WV3O8 (C2/m)
functional: PBEsol
ΔHf: -2.34 eV/atom

Fe4 Si4 Ta5 (I4/m, No. 87)
functional: PBE
ΔHf: -0.56 eV/atom

Mg2 O5 Sn3 (R3m, No. 160)
functional: PBEsol
ΔHf: -1.60 eV/atom

Hg3 S2 Te1 (I-4m2, No. 119)
functional: r2SCAN+D3(BJ)
ΔHf: -0.21 eV/atom

Ge1 Hf1 Pd1 (P4/nmm, No. 129)
functional: PET-MAD-S 1.6 (machine-learned potential)
ΔHf: -0.32 eV/atom

Al1 B3 N4 (Imm2, No. 44)
functional: r2SCAN
remark: doubtful: it includes the strain energy of another functional's geometry
ΔHf: -0.95 eV/atom

Be1 N2 Si1 (P3m1, No. 156)
functional: PBE
ΔHf: -1.06 eV/atom

In1 N1 Ti2 (P6_3/mmc, No. 194)
functional: PBE
ΔHf: -1.08 eV/atom

MoPt2-type VNi2
functional: MACE-MPA-0 (machine-learned potential)
ΔHf: -0.23 eV/atom

ScAlN2 (R-3m)
functional: AM05
remark: doubtful: it includes the strain energy of another functional's geometry
ΔHf: -1.54 eV/atom

ordered ZnS0.5Se0.5 (P-4m2, No. 115)
functional: WC
remark: doubtful: it includes the strain energy of another functional's geometry
ΔHf: -0.75 eV/atom

Co2 Cu1 Ru1 (P-6m2, No. 187)
functional: PBE
ΔHf: 0.17 eV/atom

InGaSnO5 (P2/m)
functional: LAK
remark: doubtful: it includes the strain energy of another functional's geometry
ΔHf: -2.08 eV/atom

HfZr2GeO8 (Cm)
functional: PBE
ΔHf: -2.91 eV/atom

cubic MoO3
functional: PBE
ΔHf: -1.83 eV/atom
lab value: MoO3 (Pnma): formation enthalpy = -753.6 kJ/mol

MgCd2 (Fd-3m)
functional: PET-OMAD-S (machine-learned potential)
ΔHf: -0.03 eV/atom

Co1 Cu1 (P-3m1, No. 164)
functional: PET-OMat-S (machine-learned potential)
ΔHf: 0.06 eV/atom

IrPd2NiSi4 (Pm)
functional: MACE-MPA-0 (machine-learned potential)
ΔHf: -0.56 eV/atom

Bi1 Te4 V1 (P2/m, No. 10)
functional: MACE-MPA-0 (machine-learned potential)
remark: doubtful: it includes the strain energy of another functional's geometry
ΔHf: -0.18 eV/atom

GeSnO4 (P-6m2)
functional: LAK
remark: doubtful: it includes the strain energy of another functional's geometry
ΔHf: -1.60 eV/atom

H2 O4 P1 Rb1 (P2_1/m, No. 11)
functional: r2SCAN
ΔHf: -1.95 eV/atom
lab value: H2 O4 P1 Rb1 (I-42d): formation enthalpy = -1562.9 kJ/mol, or -2.0248 eV/atom (298 K)

Hf1 Nb3 O8 (Immm, No. 71)
functional: BLYP
remark: doubtful: it includes the strain energy of another functional's geometry
ΔHf: -2.82 eV/atom

Fe4CoPt5 (P4/mmm)
functional: PBEsol
ΔHf: -0.17 eV/atom

Cu1 Ni4 Y1 (Cmmm, No. 65)
functional: PBE
remark: doubtful: it includes the strain energy of another functional's geometry
ΔHf: -0.28 eV/atom

Se2 Ta1 Te2 W1 (P-6m2, No. 187)
functional: PBEsol
remark: doubtful: it includes the strain energy of another functional's geometry
ΔHf: -0.47 eV/atom

Fe1 Ni2 O8 P2 (P2_1/c, No. 14)
functional: PBE+U
ΔHf: -2.18 eV/atom

KCd13 (Fm-3c)
functional: PET-OMat-S (machine-learned potential)
ΔHf: -0.05 eV/atom

ZrTiH4 (C2/m)
functional: RPBE
remark: doubtful: it includes the strain energy of another functional's geometry
ΔHf: -0.42 eV/atom

Hf1 Si8 Ti1 Zr2 (Cm, No. 8)
functional: r2SCAN+rVV10
remark: doubtful: it includes the strain energy of another functional's geometry
ΔHf: -0.62 eV/atom

Hg1 Pb2 Sn1 (Cm, No. 8)
functional: MACE-MPA-0 (machine-learned potential)
remark: doubtful
ΔHf: 0.03 eV/atom

NbSeS, sheet
functional: PBEsol
remark: doubtful: it includes the strain energy of another functional's geometry
ΔHf: -0.99 eV/atom

Bi2 P2 Se3 (R-3m, No. 166)
functional: PET-MAD-S 1.6 (machine-learned potential)
remark: doubtful: it relaxed to a cell whose proportions differ from the given one's by over 8%
ΔHf: 0.13 eV/atom